{"compound": "bare Ir(111)", "system": "surface Ir atom (bonded to H and 9 Ir; level with the adsorbate-free surface's top heavy atom; one of 2 alike) beside reacted SiH3(NMe2) (split into C2H6NSi (on Ir) and 3 × H (on Ir)), coverage 0.98 per nm²", "method": "r2SCAN+rVV10", "remark": "other products may be lower", "Ir-H bond distance [Å]": 1.91, "shortest Ir–Ir bond [Å]": 2.64, "max. Ir-Ir bond distance [Å]": 2.78}
{"compound": "Ge(100)-(2×1) passivated with one Cl per dimer atom (two per dimer)", "system": "etch step (*Ge)GeCl3 + *Ge-Cl → *Ge-*Ge + GeCl4(g), where the two that stay were already bonded before the step (GeCl4 leaving, with a neighbour's Cl; once the site has reacted with 2 Cl2), 1.28 nm² supercell", "method": "transition-state theory on HSE06-D3(BJ)//r2SCAN+rVV10", "remark": "r2SCAN+rVV10 missed its lab check on barriers; includes the strain of a crowded layer", "log10(k/s⁻¹) for barrier crossing at 25 °C": 4.8, "log10(k/s⁻¹) for barrier crossing at 250 °C": 8.6, "log10(k/s⁻¹) for barrier crossing at 600 °C": 10.7}
{"compound": "m-ZrO₂(-111) surface hydroxylated with 4.5 bridge-bonded OH per nm²", "system": "reaction O-Zr(C5H5)(NMe2)2* + H2O → O-Zr(C5H5)(NMe2)(OH)* + HNMe2 (co-reactant's ligand exchange; following O-H* + ZrCp(NMe2)3 → O-Zr(C5H5)(NMe2)2* + HNMe2; the grafted Zr is bonded to two O of the surface), 1.33 nm² supercell", "method": "r2SCAN+rVV10", "remark": "this method missed its lab check on barriers; a higher saddle may lie on the way; the barrier may be largely the molecule's release from another site", "activation energy with respect to the adsorbed reactant [eV]": 1.67, "E_TS relative to separated reactants [eV]": 0.49, "E_a,rev (from adsorbed products) [eV]": 0.81}
{"compound": "bare Ru(0001)", "system": "full inhibitor layer of butyl(dimethylamino)dimethylsilane (bound by SiMe2(nBu)(NMe2) → SiC8H20N* + ½ H2), 1.57 nm² cell, 1.9 molecules per nm²", "method": "optB88-vdW//r2SCAN+rVV10", "remark": "r2SCAN+rVV10 missed its lab check on layers' densities and losses", "total reaction energy of the layer divided by its number of molecules [eV]": -1.28, "ΔE for re-adding the most weakly bound molecule to the layer [eV]": -1.10}
{"compound": "graphene-supported Ta_4 cluster", "system": "lowest-lying isomer found, unreacted with the support", "method": "r2SCAN+rVV10", "remark": "this method missed its lab check", "energy released per atom when isolated adatoms aggregate into the cluster (positive if exothermic) [eV]": 2.97, "energy to remove one atom from the cluster as an isolated adatom [eV]": 4.37, "formation energy per atom with respect to bulk metal [eV]": 3.58, "mean adsorption energy per atom relative to free atoms (positive = exothermic) [eV]": 4.73, "E_frag (2 + 2 atoms, fragments adsorbed) [eV]": 6.03}
{"compound": "the Ta adatom on Si/Ta-terminated CuAl2-type Ta2Si(101)", "system": "ideal cut, lowest-energy termination", "method": "PBEsol + transition-state theory with r2SCAN vibrations", "remark": "the same calculation in r2SCAN missed its lab check on pure metals' adatoms; its lowest form is Ta on Si's site plus Si adatom; this ideal face wouldn't be stable in equilibrium", "base-10 logarithm of the defect diffusion coefficient (cm²/s) parallel to [-1-11] at 300 °C": -13.7, "log10 of the mass-transfer surface diffusivity δ_s·D_s in cm^3/s along [-1-11] at 100 °C, stoichiometric composition": -33.7, "log10 of the mass-transfer surface diffusivity δ_s·D_s in cm^3/s along [-1-11] at 300 °C, stoichiometric composition": -25.6, "log10 of the mass-transfer surface diffusivity δ_s·D_s in cm^3/s along [-1-11] at 400 °C, stoichiometric composition": -23.3}
{"compound": "amorphous InGaZnO4", "system": "In atom (bonded to 6 O; 3.37 Å from the defect) at an O vacancy holding two H (charge +2; as one H on metal and a hydroxyl; the missing O was bonded to 3 In and 1 Zn; nearest metals In at 1.8 Å, Zn at 2.0 Å, In at 2.4 Å, In at 2.6 Å and Ga at 3.5 Å)", "method": "LAK on r2SCAN geometries", "remark": "such values missed their lab check, which had only other elements; a learned potential made the glass; includes a lasting rearrangement of the glass", "C_Q (e²qQ/h) of ¹¹⁵In [MHz]": -237}
{"compound": "the reaction MoO2I2(g) + CH3OH(g) → Mo(s) + HCHO(g) + O2(g) + 2 HI(g)", "method": "RPBE//rev-vdW-DF2", "remark": "this method missed its lab check, putting depositions too far uphill", "ΔE_elec of reaction [eV]": 6.63, "ΔG at 200 °C with each gas at 1 bar [eV]": 5.06, "ΔG at 300 °C with each gas at 1 bar [eV]": 4.80, "ΔG at 400 °C with each gas at 1 bar [eV]": 4.54}
{"compound": "Sr-doped monoclinic Hf₀.₅Zr₀.₅O₂ (P21/c) with Sr on 3.12% of cation sites and charge-compensating vacancies on 1.56% of O sites", "system": "on a (111) polar-phase template at 0% epitaxial strain, in its own energetically favored orientation, one Zr₁₆Hf₁₅SrO₆₃ quasirandom configuration", "method": "PBEsol", "remark": "not checked against measurements; the monoclinic phase is strongly distorted", "average clamped static dielectric constant": 27.7, "strain-clamped static permittivity along the film normal, long axis at ~55° and twofold axis at ~55° to the normal, normal within its acute angle": 23.5, "average high-frequency dielectric constant ε_∞": 5.06, "smallest principal component of the clamped static dielectric tensor": 17.6, "intermediate principal component of the static permittivity tensor (clamped)": 24.8, "largest principal static relative permittivity ε^S": 40.6}
{"compound": "TiN(001)/amorphous HfO₂/TiN(001) with an excess of 5.2 O atoms nm⁻²", "system": "Al on N's site (0.7 Å outside the electrode's outer plane; nearest its centre are Al at 0.0 Å, O at 1.7 Å and O at 1.8 Å) in a stack", "method": "PBEsol on r2SCAN geometries", "remark": "atoms' shifts narrowly missed their lab check; one small model of the interface; the stack has a lower, rebuilt form; includes a wider rearrangement of the stack; atoms move off their sites", "initial-state Ti 2p XPS shift produced by the defect at a single atomic site 2.9 Å from its center [eV]": -0.30, "initial-state Hf 4f XPS shift produced by the defect at a single atomic site 3.1 Å from its center [eV]": -0.11, "defect-induced N 1s core-level binding energy shift (initial-state approximation, single atom at 3.1 Å from the defect centre, lower-valued of 2 groups there) [eV]": -0.23, "defect-induced N 1s core-level binding energy shift (initial-state approximation, single atom at 3.1 Å from the defect centre, higher-valued of 2 groups there) [eV]": 0.11, "defect-induced Ti 2p core-level binding energy shift (initial-state approximation, single atom at 3.2 Å from the defect centre, lower-valued of 2 groups there) [eV]": -0.27, "defect-induced Ti 2p core-level binding energy shift (initial-state approximation, single atom at 3.2 Å from the defect centre, higher-valued of 2 groups there) [eV]": 0.31}
{"compound": "In-Ga-Zn oxide (amorphous, 2:1:1 metal atomic ratio)", "system": "O atom (bonded to 2 In and 1 Ga; 2.38 Å from the defect) at an O vacancy (charge +2; the missing O was bonded to 3 In and 1 Zn; nearest metals Zn at 2.1 Å, In at 2.2 Å, In at 2.8 Å, In at 2.9 Å and Ga at 3.1 Å)", "method": "r2SCAN", "remark": "not checked against measurements; a learned potential made the glass; includes a lasting rearrangement of the glass; without the cell's charged background, about 0.2 eV higher per unit of positive charge; with the core hole its sign may differ", "O 1s BE shift (initial state only) vs. mean O BE of the defect-free film [eV]": -0.15, "initial-state contribution to the O 1s binding energy shift, referenced to the same atom with no defect present [eV]": 0.04}
{"compound": "amorphous SiO2 with 4.1 OH per nm²", "system": "HfI4 adsorbed on a full inhibitor layer of bis(dimethylamino)dimethylsilane (bound by SiMe2(NMe2)2 + H* → SiC4H12N* + C2H7N; 2.1 per nm²), less one molecule per cell,, 1.45 nm² cell", "method": "r2SCAN+rVV10", "remark": "one patch of a glass that a learned potential made; the reference layer relaxed to a lower form; the slab has a lower form", "shortest distance from the molecule's Hf to an inhibitor's N [Å]": 2.63, "minimum Hf(molecule)–O(surface) distance [Å]": 2.23, "z(Hf, precursor) − z(top heavy atom, undisturbed layer) [Å]": -0.8, "Bader net charge of the adsorbate [e]": 0.02}
{"compound": "interstitial H₂ molecule in a-InGaZnO of composition In:Ga:Zn = 2:1:2", "system": "mean over sites next to voids", "method": "r2SCAN + transition-state theory", "remark": "a learned potential made the glass; not checked against measurements", "log10 of the hop frequency (s⁻¹) of H₂ over its lowest migration barrier at 100 °C, q = 0": 2.5, "log10 of the hop frequency (s⁻¹) of H₂ over its lowest migration barrier at 250 °C, q = 0": 5.4, "log10 of the hop frequency (s⁻¹) of H₂ over its lowest migration barrier at 400 °C, q = 0": 7.0}
{"compound": "amorphous In-Ga-O with In:Ga = 1:1", "system": "O atom (bonded to 1 In and 2 Ga at 1.86 to 2.13 Å), sample 1, generated by quenching, no defect introduced", "method": "LAK on r2SCAN geometries", "remark": "such values missed their lab check; a learned potential made the glass", "nuclear quadrupole coupling constant C_Q of ¹⁷O [MHz]": 4.30}
{"compound": "F on O's site in amorphous In-Zn oxide (In:Zn = 1:1)", "system": "mean over sites, Fermi level at the conduction band minimum, against ½F2 and ½O2", "method": "HSE06", "remark": "a learned potential made the glass; not checked against measurements; the sites that gave a value needn't be typical; some sites trap no further electrons; some of its traps are shallow in r2SCAN, and may ionise in a larger cell", "E_form, charge state -1 [eV]": 1.00}
{"compound": "dangling bond of a carbon antisite (top-layer silicon site, bonded to three carbon atoms) near the polar-face 4H-SiC–SiO₂ interface of model 4", "system": "0.9 Å into the 4H-SiC from interface 1, the Si face, (0001), of 4H-SiC against SiO2, total charge 0, reaction: C-H + H2O → C-OH + H2", "method": "RPBE + transition-state theory with a kT/h prefactor", "remark": "one path at one site in one model; the products have a lower arrangement; not checked against measurements", "log10 of the reverse-reaction rate per second with zero-point vibrational energy correction, 125 °C": -5.5, "log10 of the reverse-reaction rate per second with zero-point vibrational energy correction, 400 °C": 2.2}
{"compound": "cyclo[CCHCHCHCHCH](ads) on Rh(111)", "method": "r2SCAN+rVV10//rev-vdW-DF2", "remark": "the same calculation in rev-vdW-DF2 missed its lab check; the slab's lower magnetic state isn't used", "energy of formation from CH₄(g) and H₂(g) [eV]": 5.66}
{"compound": "O solute atom at a CSL interface of Ir(111) and Ti(0001)", "system": "A = 1.02 nm² per solute, coincidence lattice of 16:13 surface meshes, azimuthal rotation 13.9°, Ti strained by 2.7% and 2.7%", "method": "r2SCAN", "remark": "not checked against measurements; an idealized interface, with no sites tried inside the Ti; the interface's composition is only metastable; a lower structure may exist; a lower, rearranged form isn't counted", "solute binding energy at the most stable site relative to a substitutional site in bulk Ir, negative if bound [eV]": -6.74}
{"compound": "O vacancy with added 2 H near the interface of orthorhombic Hf0.5Zr0.5O2(100) on amorphous SiO2", "system": "orthorhombic Hf₀.₅Zr₀.₅O₂ side, distance to interface 1 = 0.3 Å", "method": "HSE06", "remark": "one site in one model", "net spin polarization N↑ − N↓ in charge state -1 [μ_B]": 1, "peak single-atom spin from Hirshfeld population analysis, on Zr, in the -1 charge state [μ_B]": 0.49}
{"compound": "gas-phase reaction ReI5 → ReI4 + I", "method": "r2SCAN-D4//PBE0-D3(BJ)", "remark": "a ground state's spin is unsure", "BDE at 298 K [kJ mol⁻¹]": 140.8}
{"compound": "beta-N₄Si₃", "system": "Si_{N}–V_{N} center, charge -3, spin 1/2, on the N site with 3 Si at a mean 1.74 Å and the N site with 3 Si at a mean 1.74 Å, about C1 symmetry, nucleus: Si with 3 N at 1.75 to 1.80 Å and 1 Si at 2.18 Å, 5.21 Å from the atom with the most spin", "method": "DD-PBE0 on HSE06 geometries", "remark": "the isotropic part lacks core polarization", "isotropic hyperfine constant a(²⁹Si) [MHz]": -48.3, "A_dip(²⁹Si) (A∥ = A_iso + 2A_dip) [MHz]": -2.90}
{"compound": "gaseous BMe2Et", "system": "name: ethyldimethylborane", "method": "binary-encounter-Bethe (BEB) theory on Hartree-Fock orbitals with an ωB97M-V threshold", "remark": "not checked against measurements", "k_iz (Maxwellian, T_e = 2 eV) [m³/s]": 1.9e-16, "k_iz (Maxwellian, T_e = 3 eV) [m³/s]": 1.9e-15, "k_iz (Maxwellian, T_e = 5 eV) [m³/s]": 1.5e-14, "k_iz (Maxwellian, T_e = 10 eV) [m³/s]": 8.6e-14}
{"compound": "amorphous HfO₂ with 6.7×10¹⁴ OH/cm²", "system": "reaction O-H* + MoO2Br2 → O-MoO2Br* + HBr, surface cell area 1.19 nm²", "method": "rev-vdW-DF2//r2SCAN+rVV10", "remark": "not checked against measurements; one patch of a glass that a learned potential made", "reaction energy from the separated reactants to the adsorbed products [eV]": -1.11, "ΔE_r for non-interacting reactants going to non-interacting products [eV]": -0.87, "desorption energy of the gaseous by-product [eV]": 0.24}
{"compound": "reaction Al(N(CH3)2)(Me-amd)* → Al(N(CH3)2)* + Me-amd* on Al-terminated RuAl(100)", "system": "Me-amd: N,N'-dimethylacetamidinate", "method": "optB88-vdW//rev-vdW-DF2", "remark": "the same calculation in rev-vdW-DF2 missed its lab check", "intrinsic activation energy of the surface step, from the adsorbed reactant [eV]": 0.32}